Formula  Case  Method  Remark  Result
Al/Ru-terminated RuAl(110) with one Ru atom 2.1 Å below the surface replaced by O  off-site relaxation of O  BEEF-vdW on rescaled rev-vdW-DF2 geometries  the same calculation in rev-vdW-DF2 missed its lab check on pure metals  substitution energy (O taken from gaseous H2O minus H2, Ru returned to solid Ru) 1.88 eV; segregation energy (from the like site 4.2 Å deep, negative if this site is favored) -0.78 eV
Al/Sc-terminated Al3Sc(111) with one Sc atom 0.2 Å below the surface replaced by Br  off-site relaxation of Br  r2SCAN+rVV10 on rescaled rev-vdW-DF2 geometries  the same calculation in rev-vdW-DF2 missed its lab check on pure metals  substitution energy (Br taken from gaseous HBr minus ½ H2, Sc returned to solid Sc) 0.73 eV; segregation energy (from the like site 4.9 Å deep, negative if this site is favored) -4.37 eV
one Ru atom filling a single Si vacancy in the top atomic layer of the Si-terminated (021) facet of ZrSi2  axes c < a < b  rev-vdW-DF2  this method missed its lab check on pure metals  substitution energy (Ru taken from solid Ru, Si returned to solid Si) 1.66 eV; segregation energy (from the like site 5.6 Å deep, negative if this site is favored) -0.13 eV
Ta substituting for one Al atom at a depth of 1.1 Å in Al-terminated Al3Ti(110)  -  r2SCAN+rVV10 on rescaled rev-vdW-DF2 geometries  the same calculation in rev-vdW-DF2 missed its lab check on pure metals  substitution energy (Ta taken from solid Ta, Al returned to solid Al) 0.65 eV; segregation energy (from the like site 4.0 Å deep, negative if this site is favored) 0.03 eV
Ti in place of one Si atom 0.5 Å below the Si/Ti-terminated C54-TiSi2(131) surface  indices refer to a cell with a < b < c  rev-vdW-DF2  this method missed its lab check on pure metals  substitution energy (Ti taken from solid Ti, Si returned to solid Si) -0.09 eV; segregation energy (from the like site 4.6 Å deep, negative if this site is favored) -0.90 eV
P_Pd defect 1.9 Å below the Pd(100) surface  off-site relaxation of P  BEEF-vdW on rescaled rev-vdW-DF2 geometries  the same calculation in rev-vdW-DF2 missed its lab check on pure metals  substitution energy (P taken from gaseous PH3 minus 3/2 H2, Pd returned to solid Pd) -1.40 eV; segregation energy (from the like site 3.9 Å deep, negative if this site is favored) -0.35 eV
Cu in place of one Ni atom 3.3 Å below the Ni/Si-terminated NiSi(010) surface  axes b < a < c  rev-vdW-DF2  this method missed its lab check on pure metals  substitution energy (Cu taken from solid Cu, Ni returned to ferromagnetic solid Ni) 1.26 eV; segregation energy (from the like site 5.0 Å deep, negative if this site is favored) -0.02 eV
stepped Ru(10-15) with one Ru atom at a depth of 3.9 Å replaced by Sb  -  BEEF-vdW on rescaled rev-vdW-DF2 geometries  the same calculation in rev-vdW-DF2 missed its lab check on pure metals  substitution energy (Sb taken from gaseous SbH3 minus 3/2 H2, Ru returned to solid Ru) -0.61 eV
one Hf atom filling a single Si vacancy in the top atomic layer of the Si-terminated (10-12) facet of NbSi2  -  RPBE on rescaled rev-vdW-DF2 geometries  the same calculation in rev-vdW-DF2 missed its lab check on pure metals  substitution energy (Hf taken from solid Hf, Si returned to solid Si) 1.18 eV; segregation energy (from the like site 4.1 Å deep, negative if this site is favored) -0.33 eV
one Ga atom filling a single Co vacancy 0.7 Å beneath the Si-terminated (111) facet of CoSi2  off-site relaxation of Ga  rev-vdW-DF2  this method missed its lab check on pure metals; the thin clean slab is slightly more stable with its upper planes slid  substitution energy (Ga taken from gaseous GaH3 minus 3/2 H2, Co returned to ferromagnetic solid Co) -0.50 eV; segregation energy (from the like site 3.8 Å deep, negative if this site is favored) -1.31 eV
O in place of one Rh atom 0.5 Å below the Si-terminated MnP-type RhSi(011) surface  axes b < a < c, O relaxes off the site  RPBE on rescaled rev-vdW-DF2 geometries  the same calculation in rev-vdW-DF2 missed its lab check on pure metals  substitution energy (O taken from gaseous H2O minus H2, Rh returned to solid Rh) 1.70 eV; segregation energy (from the like site 3.3 Å deep, negative if this site is favored) -1.24 eV
I in place of one Al atom 5.7 Å below the Al-terminated NiAl(100) surface  -  r2SCAN+rVV10 on rescaled rev-vdW-DF2 geometries  the same calculation in rev-vdW-DF2 missed its lab check on pure metals; the clean slab may be magnetic  substitution energy (I taken from gaseous HI minus ½ H2, Al returned to solid Al) 5.28 eV
Ir(100) slab with a single Cl-for-Ir substitution at 1.8 Å depth  -  rev-vdW-DF2  this method missed its lab check on pure metals; the real surface reconstructs, unlike this one; metastable, as the impurity lies over 1 eV lower away from the site  substitution energy (Cl taken from gaseous HCl minus ½ H2, Ir returned to solid Ir) 5.06 eV; segregation energy (from the like site 3.8 Å deep, negative if this site is favored) 0.20 eV
Ru substituting for one Si atom at a depth of 4.5 Å in Si-terminated IrSi(011)  crystal axes b, a, c in order of increasing length  BEEF-vdW on rescaled rev-vdW-DF2 geometries  the same calculation in rev-vdW-DF2 missed its lab check on pure metals; a whole plane shifted sideways, so it may depend on the slab's size  substitution energy (Ru taken from solid Ru, Si returned to solid Si) 3.16 eV
O-doped ferromagnetic Co(0001) (one Co site substituted, 1.9 Å below the surface)  off-site relaxation of O  RPBE on rescaled rev-vdW-DF2 geometries  the same calculation in rev-vdW-DF2 missed its lab check on pure metals; metastable, as the impurity lies over 1 eV lower away from the site  substitution energy (O taken from gaseous H2O minus H2, Co returned to ferromagnetic solid Co) 3.41 eV; segregation energy (from the like site 4.0 Å deep, negative if this site is favored) 0.04 eV
As in place of one N atom 0.8 Å below the N-terminated ε-TaN(10-11) surface  off-site relaxation of As  rev-vdW-DF2  this method missed its lab check on pure metals  substitution energy (As taken from gaseous AsH3 minus 3/2 H2, N returned to gaseous NH3 minus 3/2 H2) 0.06 eV; segregation energy (from the like site 4.8 Å deep, negative if this site is favored) -4.61 eV
Zn in place of one Cu atom 3.5 Å below the Al-terminated θ-CuAl2(001) surface  -  rev-vdW-DF2  this method missed its lab check on pure metals  substitution energy (Zn taken from solid Zn, Cu returned to solid Cu) 0.63 eV
Ni_Ta defect 2.2 Å below the Ta(110) surface  -  BEEF-vdW on rescaled rev-vdW-DF2 geometries  the same calculation in rev-vdW-DF2 missed its lab check on pure metals  substitution energy (Ni taken from ferromagnetic solid Ni, Ta returned to solid Ta) 0.35 eV; segregation energy (from the like site 4.6 Å deep, negative if this site is favored) 0.32 eV
Ag substituting for one Si atom at a depth of 0.4 Å in Si-terminated TaSi2(10-12)  -  BEEF-vdW on rescaled rev-vdW-DF2 geometries  the same calculation in rev-vdW-DF2 missed its lab check on pure metals  substitution energy (Ag taken from solid Ag, Si returned to solid Si) 1.02 eV; segregation energy (from the like site 4.2 Å deep, negative if this site is favored) -1.53 eV
Ge_Co in CoSi(100) (Co/Si-terminated, site depth 4.3 Å)  -  RPBE on rescaled rev-vdW-DF2 geometries  the same calculation in rev-vdW-DF2 missed its lab check on pure metals; the clean slab may be magnetic  substitution energy (Ge taken from solid Ge, Co returned to ferromagnetic solid Co) 3.47 eV
I in place of one Cu atom 1.8 Å below the Cu(100) surface  -  BEEF-vdW on rescaled rev-vdW-DF2 geometries  the same calculation in rev-vdW-DF2 missed its lab check on pure metals; metastable, as the impurity lies over 1 eV lower away from the site  substitution energy (I taken from gaseous HI minus ½ H2, Cu returned to solid Cu) 2.43 eV; segregation energy (from the like site 5.4 Å deep, negative if this site is favored) 0.15 eV
stepped Rh(211) with one Rh atom at a depth of 0.7 Å replaced by Cu  -  RPBE on rescaled rev-vdW-DF2 geometries  the same calculation in rev-vdW-DF2 missed its lab check on pure metals  substitution energy (Cu taken from solid Cu, Rh returned to solid Rh) -0.07 eV; segregation energy (from the like site 4.5 Å deep, negative if this site is favored) -0.44 eV
B in place of one Si atom 4.2 Å below the Ru/Si-terminated CsCl-type RuSi(110) surface  -  r2SCAN+rVV10 on rescaled rev-vdW-DF2 geometries  the same calculation in rev-vdW-DF2 missed its lab check on pure metals  substitution energy (B taken from gaseous BH3 minus 3/2 H2, Si returned to solid Si) 0.74 eV
Ir at an Ta site in a-Ta40W35Si25  sample mean, one value per site  r2SCAN meta-GGA  not checked against measurements; a learned potential made the glass; only 2 sites gave a value  substitution energy (against bulk Ir and bulk Ta) -0.16 eV
Hf substituting for one Mo atom in the first layer of the Mo(110) surface  -  RPBE on rescaled rev-vdW-DF2 geometries  the same calculation in rev-vdW-DF2 missed its lab check on pure metals  substitution energy (Hf taken from solid Hf, Mo returned to solid Mo) -1.00 eV; segregation energy (from the like site 4.4 Å deep, negative if this site is favored) -0.57 eV
In in place of one Si atom 0.5 Å below the Si-terminated tetragonal MoSi2(112) surface  -  BEEF-vdW on rescaled rev-vdW-DF2 geometries  the same calculation in rev-vdW-DF2 missed its lab check on pure metals  substitution energy (In taken from gaseous InH3 minus 3/2 H2, Si returned to solid Si) -1.72 eV; segregation energy (from the like site 4.4 Å deep, negative if this site is favored) -2.10 eV
Al/Co-terminated CoAl(110) with one Co atom 4.1 Å below the surface replaced by Mg  -  r2SCAN+rVV10 on rescaled rev-vdW-DF2 geometries  the same calculation in rev-vdW-DF2 missed its lab check on pure metals; the slab may have a lower magnetic state  substitution energy (Mg taken from solid Mg, Co returned to ferromagnetic solid Co) 2.54 eV
one C atom filling a single Si vacancy 0.4 Å beneath the Sc-terminated (010) facet of ScSi  axes c < a < b  rev-vdW-DF2  this method missed its lab check on pure metals  substitution energy (C taken from gaseous CH4 minus 2 H2, Si returned to solid Si) 3.12 eV
F_Al in RhAl(110) (Al/Rh-terminated, site depth 4.3 Å)  -  RPBE on rescaled rev-vdW-DF2 geometries  the same calculation in rev-vdW-DF2 missed its lab check on pure metals  substitution energy (F taken from gaseous HF minus ½ H2, Al returned to solid Al) 5.19 eV
Mo_Ti in γ-TiAl(110) (Al termination, site depth 4.2 Å)  indexing convention: 4 atoms per unit cell  BEEF-vdW on rescaled rev-vdW-DF2 geometries  the same calculation in rev-vdW-DF2 missed its lab check on pure metals  substitution energy (Mo taken from solid Mo, Ti returned to solid Ti) 0.27 eV
Rh on W's site in amorphous W4N  mean over sites  r2SCAN meta-GGA  not checked against measurements; a learned potential made the glass  substitution energy (against bulk Rh and bulk W) -0.28 eV
one Sb atom filling a single Al vacancy in the top atomic layer of the Al-terminated (110) facet of Al3Ta  -  RPBE on rescaled rev-vdW-DF2 geometries  the same calculation in rev-vdW-DF2 missed its lab check on pure metals  substitution energy (Sb taken from gaseous SbH3 minus 3/2 H2, Al returned to solid Al) -1.35 eV; segregation energy (from the like site 5.3 Å deep, negative if this site is favored) -1.85 eV